Task: estimate the r2SCAN result for CaScLiS3 (space group C2/m).
Answer: average distance from the Sc site to its 6 nearest neighbors 2.590 Å

Q: What does r2SCAN give for intermetallic SrCaCu₂ (space group Amm2, No. 38)?
A: The ρ(300 K) is 13.8 μΩ·cm.

Task: estimate the HSE06 result for CdZn₄Se₄Te (space group Imm2, No. 44) (pressurized to 0.5 GPa) (remark: without LO-TO splitting).
Answer: top zone-centre optical mode 231 cm^-1

Q: What does r2SCAN give for Sn6Si3Ge (space group R3m)?
A: The V/N is 29.1 Å^3/atom.

Task: estimate the PBEsol result for Rb₂K₂SeS (space group Pmn2₁, No. 31).
Answer: lowest ω_opt(Γ) (< 0 if imaginary) 45.61 cm^-1, relative permittivity ε_r (electronic contribution, averaged over directions) 3.705 and mean long-wavelength refractive index 1.925

Task: estimate the PET-OMAD-S (machine-learned potential) result for TiNb2Mo (space group Fm-3m).
Answer: bulk elastic modulus 159 GPa

Q: What does SCAN+rVV10 give for intermetallic Hf₃ZrSn₂ (space group P4̄m2, No. 115) (biaxial ε_∥ = -1.5%, (001) plane)?
A: The V/N is 21.4 Å^3/atom.

Q: What does PBEsol give for V₂PdC (vanadium palladium carbide) (space group R3m, No. 160)?
A: The bulk elastic modulus is 229 GPa.